Computed values

Compound  Case  Functional  Remark  Result
free pair of neutral helium and lutetium atoms  lowest state identified, atoms colliding head-on, vs. initial relative kinetic energy  scalar-relativistic PBE0  not checked against measurements  apsis of the collision at 1000 eV 0.2939 angstrom; apsis of the collision at 3000 eV 0.1811 angstrom
an isolated pair of neutral F and K atoms  lowest electronic state found, head-on collision, by centre-of-mass energy  scalar-relativistic ωB97M-V  not checked against measurements  apsis of the collision at 1 eV 1.477 angstrom; apsis of the collision at 3 eV 1.412 angstrom; apsis of the collision at 10 eV 1.249 angstrom; apsis of the collision at 30 eV 1.011 angstrom; apsis of the collision at 100 eV 0.767 angstrom; apsis of the collision at 300 eV 0.575 angstrom
an isolated pair of neutral N and Cd atoms  lowest electronic state found, head-on collision, by centre-of-mass energy  scalar-relativistic CCSD(T)  not checked against measurements  apsis of the collision at 1000 eV 0.4407 angstrom; apsis of the collision at 3000 eV 0.2835 angstrom
free pair of neutral yttrium and hafnium atoms  lowest state identified, atoms colliding head-on, vs. initial relative kinetic energy  scalar-relativistic MP2  not checked against measurements; lacks spin-orbit coupling, which matters here  apsis of the collision at 1 eV 1.977 angstrom; apsis of the collision at 3 eV 1.855 angstrom; apsis of the collision at 30 eV 1.443 angstrom; apsis of the collision at 100 eV 1.171 angstrom
free pair of neutral lithium and manganese atoms  lowest state identified, atoms colliding head-on, vs. initial relative kinetic energy  scalar-relativistic PBE0  not checked against measurements  apsis of the collision at 1 eV 1.867 angstrom; apsis of the collision at 3 eV 1.530 angstrom; apsis of the collision at 10 eV 1.127 angstrom; apsis of the collision at 30 eV 0.859 angstrom; apsis of the collision at 100 eV 0.615 angstrom; apsis of the collision at 300 eV 0.4173 angstrom
free pair of neutral helium and germanium atoms  lowest state identified, atoms colliding head-on, vs. initial relative kinetic energy  scalar-relativistic ωB97M-V  not checked against measurements  apsis of the collision at 1 eV 1.623 angstrom; apsis of the collision at 3 eV 1.337 angstrom; apsis of the collision at 10 eV 1.054 angstrom; apsis of the collision at 30 eV 0.821 angstrom; apsis of the collision at 100 eV 0.580 angstrom; apsis of the collision at 300 eV 0.3811 angstrom
an isolated pair of neutral O and Hf atoms  lowest electronic state found, head-on collision, by centre-of-mass energy  scalar-relativistic Hartree-Fock  not checked against measurements  apsis of the collision at 300 eV 0.674 angstrom; apsis of the collision at 1000 eV 0.4735 angstrom; apsis of the collision at 3000 eV 0.322 angstrom
an isolated pair of neutral Zn and Se atoms  lowest electronic state found, head-on collision, by centre-of-mass energy  scalar-relativistic LDA  not checked against measurements  apsis of the collision at 1000 eV 0.580 angstrom; apsis of the collision at 3000 eV 0.4041 angstrom
free pair of neutral barium and bismuth atoms  lowest state identified, atoms colliding head-on, vs. initial relative kinetic energy  scalar-relativistic PBE0  not checked against measurements; lacks spin-orbit coupling, which matters here  apsis of the collision at 1 eV 2.380 angstrom; apsis of the collision at 3 eV 2.242 angstrom; apsis of the collision at 10 eV 1.996 angstrom; apsis of the collision at 30 eV 1.703 angstrom; apsis of the collision at 100 eV 1.361 angstrom
free pair of neutral palladium and hafnium atoms  lowest state identified, atoms colliding head-on, vs. initial relative kinetic energy  scalar-relativistic LDA  not checked against measurements; lacks spin-orbit coupling, which matters here  apsis of the collision at 1 eV 1.729 angstrom; apsis of the collision at 3 eV 1.677 angstrom; apsis of the collision at 10 eV 1.557 angstrom; apsis of the collision at 30 eV 1.388 angstrom; apsis of the collision at 100 eV 1.158 angstrom
free pair of neutral phosphorus and xenon atoms  lowest state identified, atoms colliding head-on, vs. initial relative kinetic energy  scalar-relativistic Hartree-Fock  not checked against measurements  apsis of the collision at 1 eV 2.868 angstrom; apsis of the collision at 3 eV 2.377 angstrom; apsis of the collision at 10 eV 1.801 angstrom; apsis of the collision at 30 eV 1.479 angstrom; apsis of the collision at 100 eV 1.138 angstrom; apsis of the collision at 300 eV 0.835 angstrom
an isolated pair of neutral C and O atoms  lowest electronic state found, head-on collision, by centre-of-mass energy  scalar-relativistic r2SCAN  not checked against measurements  apsis of the collision at 1000 eV 0.2164 angstrom; apsis of the collision at 3000 eV 0.1174 angstrom
free pair of neutral germanium and technetium atoms  lowest state identified, atoms colliding head-on, vs. initial relative kinetic energy  scalar-relativistic PBE0  not checked against measurements  apsis of the collision at 1 eV 1.763 angstrom; apsis of the collision at 3 eV 1.695 angstrom; apsis of the collision at 10 eV 1.552 angstrom; apsis of the collision at 30 eV 1.353 angstrom; apsis of the collision at 100 eV 1.091 angstrom; apsis of the collision at 300 eV 0.848 angstrom
free pair of neutral chromium and mercury atoms  lowest state identified, atoms colliding head-on, vs. initial relative kinetic energy  scalar-relativistic Hartree-Fock  not checked against measurements  apsis of the collision at 1 eV 2.408 angstrom; apsis of the collision at 3 eV 2.101 angstrom; apsis of the collision at 10 eV 1.769 angstrom; apsis of the collision at 30 eV 1.465 angstrom; apsis of the collision at 100 eV 1.140 angstrom; apsis of the collision at 300 eV 0.882 angstrom
free pair of neutral rhodium and lead atoms  lowest state identified, atoms colliding head-on, vs. initial relative kinetic energy  scalar-relativistic Hartree-Fock  not checked against measurements; lacks spin-orbit coupling, which matters here  apsis of the collision at 1 eV 2.279 angstrom; apsis of the collision at 3 eV 2.085 angstrom; apsis of the collision at 10 eV 1.824 angstrom; apsis of the collision at 30 eV 1.569 angstrom; apsis of the collision at 100 eV 1.273 angstrom; apsis of the collision at 300 eV 1.010 angstrom
free pair of neutral indium and bismuth atoms  lowest state identified, atoms colliding head-on, vs. initial relative kinetic energy  scalar-relativistic LDA  not checked against measurements; lacks spin-orbit coupling, which matters here  apsis of the collision at 1 eV 2.079 angstrom; apsis of the collision at 3 eV 1.971 angstrom; apsis of the collision at 10 eV 1.779 angstrom; apsis of the collision at 30 eV 1.551 angstrom; apsis of the collision at 100 eV 1.280 angstrom